| compound | space group | system | functional | bond length H-Zr (the shortest at the defect, 96-site cell, one k-point) [Å] | bond length F-Hf (at the defect, 96-site cell, one k-point) [Å] | net spin moment [μB] |
|---|---|---|---|---|---|---|
| ordered Hf0.5Zr0.5O2 | Pc, #7 | F–H defect pair (F_O–H_i), polar orthorhombic phase, Hf and Zr in alternate (001) planes, charge -2, at a 3-fold site of O, C1 symmetry | r2SCAN meta-GGA | 1.913 | 2.178 | 0 |